DFT results

Formula	Symmetry	Functional	Result
YAuZnGa2	I-4m2	r2SCAN	worst-axis ρ0λ 15.3 ×10⁻¹⁶ Ω m²
Pm2Cl3	C2/m	r²SCAN+rVV10	volume per atom 27.8 A^3/atom
CaUO4	No. 166	r2SCAN	second-order elastic constant C11 244 GPa; second-order elastic constant C12 139 GPa; second-order elastic constant C13 100 GPa; second-order elastic constant C33 228 GPa; second-order elastic constant C44 90.8 GPa; second-order elastic constant C14 22.2 GPa
NbNi9Si2	No. 123	r2SCAN	worst-axis ρ0λ 83.5 ×10⁻¹⁶ Ω m²
SrAl3Si	I4mm	r2SCAN	per-atom electron population of the occupied Al(3p) states 2.3; EF-referenced center of mass of the occupied Al 3p partial DOS -3.75 eV; per-atom electron population of the occupied Si(3p) states 3.2; EF-referenced center of mass of the occupied Si 3p partial DOS -3.69 eV
Sc2ZrIr3	No. 123	r2SCAN	heat of formation -1.04 eV per atom
AgCrHfS4	No. 8	r2SCAN	effective mass of electrons along the crystallographic b axis 0.28 mₑ; conduction-band effective mass 8° off the bc-plane normal 3.6 mₑ; effective mass of electrons at an angle of 8° to the crystallographic c axis 4.2 mₑ
C14H14N4S2	No. 14	r²SCAN+rVV10	density-of-states mass of conduction electrons 1.6 mₑ; effective density of states in the conduction band at 300 K 5e+19 cm⁻³; gap to the next-higher conduction band 0.00 eV; hole eff. mass 22 mₑ; mh* (DOS) 14 mₑ; VB effective density of states at 300 K 1.3e+21 cm⁻³